Simulation summary

crystal; case; method; remark; isotropic part of the ¹⁷O hyperfine tensor [MHz]; anisotropic part b of the ¹⁷O hyperfine interaction (A∥ = a_iso + 2b) [MHz]
baddeleyite-type HfO₂; substitutional niobium impurity at the hafnium site paired with an oxygen self-interstitial (Nb_Hf–Oᵢ), charge 0, spin 1/2, about C1 symmetry, nucleus: O with 3 Hf at 2.05 to 2.10 Å, 4.4 Å from the atom with the most spin; r²SCAN on HSE06 geometries; "this charge is never the stable one; in a test radical the isotropic part was over 25% off the all-electron value"; -6.55; -3.68